Calculated properties

C3IN [P21/m] / LDA (remark: without LO-TO splitting) / highest zone-center phonon frequency 2280 cm⁻¹
lead titanium oxide (PbTi4O9) [C2] / MACE-MPA-0 (machine-learned potential) (remark: without LO-TO splitting) / highest zone-center phonon frequency 791 cm⁻¹
Ga2Al3N3P2 [R3m], at 7.5 GPa / PBEsol (remark: without LO-TO splitting) / highest zone-center phonon frequency 727 cm⁻¹
HfAg5 intermetallic [P4/mmm] / PBEsol (remark: without LO-TO splitting) / highest zone-center phonon frequency 175 cm⁻¹
Zr4Hf4SiGe3 [I4mm], on the lattice of Zr4Ti4SiGe3 / PET-MAD-S 1.6 (machine-learned potential) (remark: without LO-TO splitting) / highest zone-center phonon frequency 346 cm⁻¹
spinel Zr3N4 / PBEsol (remark: without LO-TO splitting) / highest zone-center phonon frequency 776 cm⁻¹
lithium silver aluminum sulfide (LiAgAl2S4) [I-4] / r2SCAN+D3(BJ) (remark: without LO-TO splitting) / highest zone-center phonon frequency 451 cm⁻¹
SrBiBS4 [C2/m] / r2SCAN (remark: without LO-TO splitting) / highest zone-center phonon frequency 903 cm⁻¹
sodium lead iodide (Na2PbI4) [Cmmm] / r2SCAN (remark: without LO-TO splitting) / highest zone-center phonon frequency 154 cm⁻¹
La3CoSn intermetallic [Pm-3m], -1.6% biaxial strain in the (111) plane / r2SCAN (remark: without LO-TO splitting) / highest zone-center phonon frequency 132 cm⁻¹
NbAuIn2 [P4/mmm] / PBEsol (remark: without LO-TO splitting) / highest zone-center phonon frequency 200 cm⁻¹
silver vanadium telluride (Ag3VTe4) [P-43m] / PET-OMAD-S (machine-learned potential) (remark: without LO-TO splitting) / highest zone-center phonon frequency 265 cm⁻¹
indium gallium aluminum nitride (In2Ga2AlN5) [R3m] / PET-MAD-S 1.6 (machine-learned potential) (remark: without LO-TO splitting) / highest zone-center phonon frequency 770 cm⁻¹
strontium calcium iridium germanide (SrCaIr4Ge4) [Cmmm], +1.5% biaxial strain in the (001) plane / PBEsol (remark: without LO-TO splitting) / highest zone-center phonon frequency 255 cm⁻¹
Li6PO5I [F-43m] / r2SCAN+D3(BJ)-ATM (remark: without LO-TO splitting) / highest zone-center phonon frequency 1026 cm⁻¹
La4Te3SeS3 [C2], on the lattice of Y4Te3SeS3 / PBEsol (remark: without LO-TO splitting) / highest zone-center phonon frequency 347 cm⁻¹
VTaGe4 [C2/m] / PET-OMAD-S (machine-learned potential) (remark: without LO-TO splitting) / highest zone-center phonon frequency 250 cm⁻¹
BaSrCu2As2 [P-3m1] / PBEsol (remark: without LO-TO splitting) / highest zone-center phonon frequency 197 cm⁻¹
hafnium titanium oxide (Hf2Ti2O) [P-3m1] / HSE06 (remark: without LO-TO splitting) / highest zone-center phonon frequency 459 cm⁻¹
HfGeSe4 [I4_1/a], +1.2% uniaxial strain along [100] / PBEsol (remark: without LO-TO splitting) / highest zone-center phonon frequency 246 cm⁻¹
AgBO2 [I-42d] / r2SCAN (remark: without LO-TO splitting) / highest zone-center phonon frequency 964 cm⁻¹
PdGaAl intermetallic [F-43m] / HISS (remark: without LO-TO splitting) / highest zone-center phonon frequency 249 cm⁻¹
AuInSn [R-3m] / r2SCAN (remark: without LO-TO splitting) / highest zone-center phonon frequency 126 cm⁻¹
SrLaKSSe2 [Cmcm] / r2SCAN (remark: without LO-TO splitting) / highest zone-center phonon frequency 247 cm⁻¹